r²SCAN run on cubic ZnS, point defect P_S, charge -1, atom: S with 4 Zn at 2.31 to 2.38 Å, 3.8 Å from the defect finished: ground-state Bader charge of S = -0.94 e, S Bader charge variation ΔQ with respect to the perfect lattice = 0.00 e
r²SCAN run on cubic Ni3Al (Pm-3m, No. 221), point defect S_i, lowest-energy site, S coordinated by 6 Ni (remark: run without spin, though r2SCAN would give the crystal moments) finished: q_Bader(S) = -0.64 e, S Bader volume = 11.3 Å3